α-cristobalite SiO2(101) with 4.9 Q³ silanols/nm², surface O atom (bonded to 2 Si, and to La of the adsorbate; 1.7 Å below the adsorbate-free surface's top heavy atom) beside the adsorbed product of the step O-La(C5H5)2* + O3 → O-La(C5H5)(C5H5O3)* (earlier: LaCp3 binds at O-H and loses Cp as CpH), adsorption density 0.61 nm⁻² by r2SCAN ΔSCF on r2SCAN+rVV10 geometries (remark: its lab check passed, but had no case like this; the product may have lower forms) -> E_B(O 1s) (adsorbate-free surface E_vac = 0, calibrated to one experimental line) 538.43 eV, O 1s BE shift from the substrate signal 0.45 eV, initial-state term of ΔE_B(O 1s) relative to the substrate line 0.68 eV, O 1s core-level shift from the substrate line (final-state part only) -0.23 eV
hydroxylated (-111) face of monoclinic-phase HfO2 bearing 2.3 terminal and 2.3 bridging OH groups per square nanometer, surface O atom (bonded to 3 Hf, and to Hf of the adsorbate; 1.1 Å below the adsorbate-free surface's top heavy atom) beside the adsorbed product of the step O-Hf(C5H5)(NMe2)2* + O → O-Hf(C5H5)(NMe2)(NMeCH2)* + OH (earlier: HfCp(NMe2)3 binds at O-H and loses NMe2 as HNMe2), adsorption density 0.76 nm⁻² by r2SCAN ΔSCF on r2SCAN+rVV10 geometries (remark: its lab check passed, but had no case like this; the product may have lower forms) -> E_B(O 1s) (adsorbate-free surface E_vac = 0, calibrated to one experimental line) 535.09 eV, O 1s BE shift from the substrate signal -0.11 eV, initial-state term of ΔE_B(O 1s) relative to the substrate line -0.08 eV, O 1s core-level shift from the substrate line (final-state part only) -0.03 eV
hydroxylated α-Al2O3(0001) termination with 15.3 μ-OH/nm², surface O atom (bonded to H and 2 Al, and to Al of the adsorbate; 0.1 Å above the adsorbate-free surface's top heavy atom) beside the adsorbed product of the step O-AlMe(OiPr)* + H2O → O-Al(OH)(OiPr)* + CH4 (earlier: AlMe2(OiPr) monomer binds at O-H and loses Me as CH4), adsorption density 0.73 nm⁻² by PBEsol ΔSCF on r2SCAN+rVV10 geometries (remark: its lab check passed, but had no case like this; the product may have lower forms) -> E_B(O 1s) (adsorbate-free surface E_vac = 0, calibrated to one experimental line) 536.77 eV, O 1s BE shift from the substrate signal 2.43 eV
adsorbate-free β-Ga2O3(010), O atom (bonded to C, and to Ga of the surface) of intact adsorbed acetylacetone (enol), adsorption density 0.73 nm⁻² by PBEsol ΔSCF on r2SCAN+rVV10 geometries (remark: its lab check passed, but had no case like this; the surface is metastable, as it has a lower form; at best metastable, as a reacted form is lower; a bond of the surface opens) -> E_B(O 1s) (adsorbate-free surface E_vac = 0, calibrated to one experimental line) 537.79 eV, O 1s BE shift from the substrate signal 1.36 eV
bare (0001)-oriented slab of hexagonal La2O3, surface O atom (bonded to 4 La; 1.0 Å below the adsorbate-free surface's top heavy atom) beside reacted SiH2Cl2 (split into ClH2Si (on La and O) and Cl (on La)), adsorption density 0.83 nm⁻² by PBEsol ΔSCF on r2SCAN+rVV10 geometries (remark: its lab check passed, but had no case like this; other products may be lower; a little less sure, as it converged slowly) -> E_B(O 1s) (adsorbate-free surface E_vac = 0, calibrated to one experimental line) 533.26 eV
hydroxylated anatase TiO2(001), with 4.7 terminal OH per nm², O atom (bonded to Mo) of intact adsorbed MoOCl4, coverage 0.78 per nm² by r2SCAN ΔSCF on r2SCAN+rVV10 geometries (remark: its lab check passed, but had no case like this; the real surface's full reconstruction is left out; less sure, as electrons probably drifted into a level that the hole pulls down) -> E_B(O 1s) (adsorbate-free surface E_vac = 0, calibrated to one experimental line) 537.50 eV, O 1s BE shift from the substrate signal 1.85 eV, O 1s core-level shift from the substrate line (final-state part only) 0.12 eV
clean Pt(111), O atom (bonded to C, and to Pt of the surface; accepting an H bond from O) of intact adsorbed acetylacetone (enol), adsorption density 0.94 nm⁻² by r2SCAN ΔSCF on r2SCAN+rVV10 geometries (remark: its lab check passed, but had no case like this) -> O 1s core-level binding energy relative to E_F (calibrated against one experimental peak) 530.22 eV
clean Ge(100)-p(2×2) surface with asymmetric dimers, O atom (in C5O5W; bonded to C; 5.1 Å above the adsorbate-free surface's top heavy atom) of reacted W(CO)6 (split into C5O5W (on Ge) and CO (on Ge)), adsorption density 0.78 nm⁻² by HSE06 ΔSCF on r2SCAN+rVV10 geometries (remark: its lab check passed, but had no case like this; other products may be lower; less sure, as electrons probably drifted into a level that the hole pulls down) -> E_B(O 1s) (adsorbate-free surface E_vac = 0, calibrated to one experimental line) 537.15 eV